DFT results

| Crystal | Space group | Case | Theory | Remark | Calculated smallest direct gap [eV] |
|---|---|---|---|---|---|
| C₆H₅FN₂ | P-1, No. 2 | - | r2SCANh | - | 4.512 |
| Li₃SbO₄ | C2/m, No. 12 | - | PBEsol | - | 2.656 |
| Pb₄H₆Cl₁₀Si₄ | P-1, No. 2 | at 3 GPa | HSE06+D3(BJ) | - | 2.439 |
| beta-Zn₂V₂O₇ | - | - | PBEsol | doubtful: it relaxed to a cell whose proportions differ from the given one's by over 8% | 2.112 |